First-principles data

Compound	Space group	Method	Remark	Maximum zone-center phonon frequency (no LO-TO splitting) [1/cm]
trigonal C₄NbSiTi₂	P3m1, #156	hybrid DFT (HSE06)	without LO-TO splitting	720